{"formula": "TiN(111) slab with F adatoms filling all the positions that would continue the N sublattice", "case": "Mo(CO)6 adsorbed, cell footprint 0.93 nm²", "xc": "RPBE//r2SCAN+rVV10", "remark": "not checked against measurements", "energy change on adsorption of the intact molecule (negative if bound) [eV]": 0.26}
{"formula": "a-Ta2O5 with an OH site density of 4.7 sites/nm²", "case": "H2O adsorbed on a full inhibitor layer of bis(dimethylamino)dimethylsilane (bound by SiMe2(NMe2)2 + H* → SiC4H12N* + C2H7N; 3.1 per nm²), cell footprint 1.27 nm²", "xc": "rev-vdW-DF2//r2SCAN+rVV10", "remark": "r2SCAN+rVV10 missed its lab check on layers' densities and losses; one patch of a glass that a learned potential made; the slab has a lower form", "energy change on adsorption of the intact molecule (negative if bound) [eV]": -0.58}